compound & space group & case & functional & remark & result \\
\hline
gaseous YMe2⁻ & - & singlet, anion of: dimethylyttrium & B2GP-PLYP-D3(BJ)//ωB97X-D3(BJ) & - & ΔE(singlet → triplet) excluding zero-point energy 0.61 eV \\
amorphous In-Zn-O with In:Zn = 1:3 & - & Zn atom (bonded to 4 O; 3.81 Å from the defect) at an O vacancy holding two H (charge 0; as two H on metals; the missing O was bonded to 2 In and 2 Zn; nearest metals Zn at 1.9 Å, Zn at 2.3 Å, In at 2.4 Å, In at 2.6 Å and Zn at 2.7 Å) & LAK on r2SCAN geometries & such values missed their lab check; a learned potential made the glass; includes a lasting rearrangement of the glass & ⁶⁷Zn quadrupole coupling C_Q (eQV_zz/h) 25.6 MHz \\
pseudomorphic Zr on Ta(100) & - & 3 monolayers & r2SCAN+rVV10 & - & work function 4.01 eV; nearest-neighbour distance between first-layer atoms and substrate Ta atoms 3.00 Å; top-layer spin magnetic moment per atom (Hirshfeld, absolute value) 0.57 μ_B; top-layer ε$_d$ relative to E$_F$ 1.41 eV \\
NaCl-type Ga$_{0.75}$Sc$_{0.25}$N with Y substituting 8.33% of the cations & - & stress-free, one quasi-random Ga32Sc12Y4N48 cell & DFT-PBEsol & the same calculation in r2SCAN+rVV10 missed its lab check & E − E$_{wz}$ 363.9 meV per formula unit \\
Pt2ZrIn & Fm-3m & r2SCAN structure & DFT-r2SCAN & the lattice has imaginary phonons at 295 K in one or more functionals & areal ballistic conductance for transport normal to the (001) plane 0.686 ×10¹⁵ S/m²; areal ballistic conductance for transport normal to the (110) plane 0.748 ×10¹⁵ S/m²; areal ballistic conductance for transport normal to the (111) plane 0.804 ×10¹⁵ S/m² \\
isolated neutral Ti–La atom pair & - & lowest electronic state found, spin-unrestricted & scalar-relativistic CCSD(T) & less sure, as one determinant describes the pair poorly; unlike r2SCAN's & difference between the numbers of majority- and minority-spin electrons at 2.2 Å 1 \\
3-atom Ir cluster adsorbed on Si(111) whose top Si atoms each carry one CH$_3$ & - & - & r2SCAN+rVV10 & this method missed its lab check; reactions weren't searched for, so a lower one may exist & energy of a surface-bond-breaking form relative to the ground-state intact form -1.32 eV \\
freestanding TiS$_3$ monolayer with one inner S atom replaced by O & - & - & r2SCAN+rVV10 & - & thermodynamically stable charge state with the Fermi level at mid-gap 0.00 e \\
amorphous form of In$_2$O$_3$ & - & O atom (bonded to 4 In at 2.17 to 2.27 Å), defect-free, quenched sample 4 & LAK on r2SCAN geometries & such values missed their lab check; a learned potential made the glass & nuclear quadrupole coupling constant C_Q of ¹⁷O 2.49 MHz \\
B-Ta$_2$O$_5$ & C2/c & H on the O site (H$_\text{O}$), on the 8f site with 2 Ta neighbours at a mean 1.92 Å, with the pure elements as reservoirs & DFT-HSE06 & not checked against measurements & defect formation energy E^f for a mid-gap Fermi level 3.06 eV; equilibrium charge state for a mid-gap Fermi level 1 e; defect formation energy of the +1 charge state for E$_F$ at the valence band edge 0.68 eV; defect formation energy of the 0 charge state for E$_F$ at the valence band edge 5.10 eV \\
amorphous In-Ga-O with In:Ga = 1:5 & - & O vacancy holding one H (charge 0; as H on metal; the missing O was bonded to 3 Ga; nearest metals Ga at 1.8 Å, Ga at 2.1 Å, Ga at 2.3 Å, Ga at 3.2 Å and Ga at 3.3 Å) & DFT-r2SCAN & not checked against measurements; a learned potential made the glass; it may ionize in a larger cell; this form is never the stable one in HSE06 & second-moment width √M$_2$ of the full In, Ga and H ESR hyperfine envelope 295.9 mT; overall ESR hyperfine broadening from In, Ga and H nuclei (standard deviation σ, single dominant nucleus excluded) 30.5 mT; participation ratio P of the spin distribution (~180-atom cell, whole cell = 1) 0.041 \\
Al & Fm$\bar{3}$m & r2SCAN structure & r2SCAN + Boltzmann transport with a constant mean free path & not checked against measurements & [ρ(B) − ρ(0)]/ρ(0) (orbital, B ⊥ J, mean of three axes, Bλ = 100 T nm) 0.89 %; [ρ(B) − ρ(0)]/ρ(0) (orbital, B ⊥ J, mean of three axes, Bλ = 1000 T nm) 20 %; longitudinal orbital magnetoresistance Δρ/ρ at Bℓ = 100 T nm, averaged over three axes 0.44 %; longitudinal orbital magnetoresistance Δρ/ρ at Bℓ = 1000 T nm, averaged over three axes 8.3 % \\
cubic GaP & - & pair made of H in an interstitial position and a Ga monovacancy (H$_\text{i}$–V$_\text{Ga}$), in its lowest form at each charge & DFT-HSE06 & not checked against measurements & algebraically smallest eigenvalue of P$_{ij}$, the elastic dipole tensor, in the 0 charge state (positive if the crystal expands) -3.0 eV; second-largest principal component of the elastic dipole tensor for charge state 0 (positive if the defect expands the lattice) -3.0 eV; largest eigenvalue of the defect force-dipole tensor at charge 0 (positive when the defect expands the lattice) 1.8 eV \\
reaction Mo((CH3)3CN)2(N(CH3)2)2(g) + Zn(C2H5)2(g) → Mo(s) + Zn(g) + 2 CH3C(CH2)CH3(g) + 2 C2H4(g) + 4 HCN(g) + 6 H2(g) & - & - & ωB97M(2) with measured sublimation enthalpies & the same calculation in ωB97M-V missed its lab check & reaction enthalpy at 298 K 8.63 eV \\
intermediate species in the gas-phase formation of Ti(SiBrF$_2$)Br$_3$ from TiBr$_4$ and SiF$_2$ via insertion & - & singlet, with both the old and the new bonds & ωB97X-D3(BJ) & - & Ti-Br bond length (bond that breaks during the reaction) 2.66 Å; Mayer bond order of the Ti–Br bond broken in the reaction 0.56; r(Ti–Si) for the bond made in the reaction 2.45 Å; Ti-Si MBO (bond formed on reaction) 0.88; r(Si–Br) for the bond made in the reaction 2.30 Å; Si-Br MBO (bond formed on reaction) 0.87 \\
gas-phase reaction AlMeCl2 → AlCl2 + Me & - & - & a collision-limit estimate on PBE0-D3(BJ) & not checked against measurements & maximum possible log10 k∞ at 200 °C, k∞ in s⁻¹ -19.2; maximum possible log10 k∞ at 300 °C, k∞ in s⁻¹ -12.7; maximum possible log10 k∞ at 400 °C, k∞ in s⁻¹ -8.1 \\
gaseous SbOCl3⁻ & - & doublet, anion of: trichlorooxoantimony & ωB97X-D3(BJ) & - & internuclear separation R(Sb–O) 1.811 Å; shortest center-to-ligand Sb-Cl distance 2.383 Å; longest Sb–Cl distance from the central atom to a ligand 2.507 Å; smallest Cl–Sb–Cl valence angle 95 °; widest Cl–Sb–Cl angle 136 °; minimum bond angle θ(Cl–Sb–O) 107 ° \\
α-Al$_2$O$_3$ & R$\bar{3}$c & pair made of F on the O site and Cl on the O site (F$_\text{O}$–Cl$_\text{O}$), charge 0 & DFT-r2SCAN & - & Bader charge on a single Al atom at 1.3 Å from the defect centre 1.27 e; Bader charge on a single Al atom at 2.1 Å from the defect centre 2.51 e; avg. Bader charge (2 O sites, 2.4 Å from defect center) -1.65 e; Bader charge on a single Al atom at 2.7 Å from the defect centre 2.50 e; Bader charge on a single O atom at 2.7 Å from the defect centre -1.70 e; Bader charge on a single Al atom at 2.9 Å from the defect centre, the lower of 2 distinct values there 2.37 e \\
amorphous In-Ga-Zn oxide (In:Ga:Zn = 2:1:1) & - & O atom (bonded to 3 In and 1 Ga; 3.41 Å from the defect) at an O vacancy holding one H (charge -1; as H on metal; the missing O was bonded to 3 In and 1 Zn; nearest metals Ga at 1.6 Å, In at 1.7 Å, In at 2.4 Å, Zn at 3.0 Å and In at 3.6 Å) & DFT-r2SCAN & not checked against measurements; a learned potential made the glass; metals trap two of the electrons, and in HSE06 such forms are almost never as stable as charge +1; without the cell's charged background, about 0.2 eV higher per unit of positive charge; with the core hole its sign may differ & initial-state oxygen 1s core-electron binding energy minus its mean value in the film without defects -0.14 eV; initial-state O 1s core-level shift (CLS) from the same atom's binding energy in the pristine structure 0.07 eV \\
InN(0001) 2×2 (N adatoms, H-covered) & - & reaction H* + H* → H2(g) (recombinative desorption) at an adatom and the nearest rest atom (N-H and In-H), 1.30 nm² cell & r2SCAN+rVV10 & - & zero-point energy correction to the activation energy -0.16 eV \\
HfB$_{12}$ & Fm$\bar{3}$m & r2SCAN structure & LAK & - & average carrier speed at the Fermi level 12.3 ×10⁵ m/s \\
a Si dangling bond (backed by two O and one Ge) near the interface of SiO2 on Ge(001) & - & 1.1 Å into the amorphous SiO2 from interface 2, total charge +1, reaction: Si-H + H in a bond of the channel → bare Si + H2 & DFT-HSE06 & one path at one site in one model; the bonds that change differ from those named; this method missed its lab check & energy change of the reaction (products minus reactants) -0.42 eV \\
gas-phase reaction As(SiH3)3 → As(SiH3)2 + SiH3 & - & - & a collision-limit estimate on ωB97M(2)//PBE0-D3(BJ) & not checked against measurements & maximum possible log10 k∞ at 200 °C, k∞ in s⁻¹ -13.1; maximum possible log10 k∞ at 300 °C, k∞ in s⁻¹ -7.5; maximum possible log10 k∞ at 400 °C, k∞ in s⁻¹ -3.6 \\
wurtzite AlN containing 33.3 at.% indium relative to total cations & - & (0001) film at -2% biaxial strain, one quasi-random Al32In16N48 cell & DFT-PBEsol & the same calculation in r2SCAN+rVV10 missed its lab check & thickness-mode electromechanical coupling coefficient kt² 2.8 % \\
clean Rh(111) surface & - & O atom (in O3Ru; bonded to Ru, and to Rh of the surface; one of 2 alike) of reacted RuO4 (split into O3Ru (on Rh) and O (on Rh)), coverage 1.01 per nm² & r2SCAN ΔSCF on r2SCAN+rVV10 geometries & its lab check passed, but had no case like this; other products may be lower & O 1s binding energy (referenced to the Fermi level, calibrated to one measured line) 529.59 eV \\
amorphous Ga-Zn-O with Ga:Zn = 1:5 & - & Zn atom (bonded to 4 O; 3.51 Å from the defect) at an O vacancy holding two H (charge +2; as one H on metal and a hydroxyl; the missing O was bonded to 4 Zn; nearest metals Zn at 2.1 Å, Zn at 2.2 Å, Zn at 2.3 Å, Zn at 2.8 Å and Zn at 3.7 Å) & HSE06 on r2SCAN geometries & such values missed their lab check; a learned potential made the glass & ⁶⁷Zn quadrupole coupling C_Q (eQV_zz/h) 14.6 MHz \\
parallel bilayer of ZrSe2 sliding from AbC AbC to AbC BcA stacking & - & sites lettered from the bottom, anions in capitals & optB86b-vdW & not checked against measurements; sensitive to the choice of valence shells & interlayer binding energy (in AbC AbC stacking) 23.31 meV/Å²; sliding barrier (out of AbC AbC stacking) 40.23 meV per unit cell; sliding barrier per area (out of AbC AbC stacking) 3.280 meV/Å²; sliding barrier (out of AbC BcA stacking) 1.97 meV per unit cell; peak interlayer shear stress (out of AbC AbC stacking) 564 MPa \\
wurtzite Al0.67Sc0.33N with B on 2.08% of the cation sites & - & stress-free, one quasi-random Al31Sc16BN48 cell & r2SCAN+rVV10 & - & ECN of N 3.6; d$_{mean}$(N), bond length 1.916 Å \\
ordered Hf$_{0.5}$Zr$_{0.5}$O$_2$ & Pc & Cu on the Hf site (Cu$_\text{Hf}$), an ordered alloy, in its lowest form at each charge & DD-r2SCAN & the supercell may bias an open shell's anisotropy; not checked against measurements & lowest eigenvalue of the elastic dipole tensor in charge state -1, with the Fermi level at the VBM (positive for lattice expansion) -6.0 eV; intermediate principal component of the defect elastic dipole in charge state -1, Fermi energy at the valence-band maximum, positive for a defect that expands the host -3.2 eV; maximum eigenvalue of the elastic dipole tensor P$_{ij}$ for q = -1 and E$_F$ = E$_{VBM}$ (positive = expansive) 2.7 eV \\
(101) face of alpha-cristobalite SiO$_2$ carrying 4.9 hydroxyls per square nanometre as single silanols & - & C atom (in C4H11NSi; bonded to 3 H and N) of the adsorbed product of the step O-SiMe2(NMe2)* + H → O-SiMe2(NMeCH2)* + H2 (earlier: SiMe2(NMe2)2 binds at O-H and loses NMe2 as HNMe2), coverage 0.61 per nm² & r2SCAN ΔSCF on r2SCAN+rVV10 geometries & its lab check passed, but had no case like this; the product may have lower forms & binding energy E$_b$ of the carbon 1s level with respect to the vacuum level of the surface without adsorbates (calibrated to one measured line) 291.25 eV \\
free-standing (110) film of 3 cation layers cut from zinc blende (F-43m) GaN & - & indexed on a 4.5 × 4.5 × 4.5 Å cell, bare & one-shot HSE06 on r2SCAN+rVV10 orbitals and geometries & this method missed its lab check; the k-mesh can miss a band edge & IE from the bulk valence band edge (two-face mean) 6.54 eV \\
hydrogenated amorphous silicon carbonitride (SiCN:H) with 39% H (modelled as Si36N22C28H54) & - & reaction Si-CH3 + CH3OH → Si-OCH3 + CH4 of one molecule with one Si-CH3 bond, at one 1.86 Å bond picked for a low product, with the attacked Si bonded to 1 H, 2 N and 1 C, and the leaving C to 3 H and 1 Si at angles of 105°, 107° and 120° to the bond & PBE0-D3(BJ) on r2SCAN+rVV10 geometries & the same calculation in r2SCAN+rVV10 missed its lab check on reaction energies; the glass is a bond-switching model & reaction energy ΔE (from the isolated molecule and bare glass, byproduct released as gas, negative if favorable) -1.43 eV \\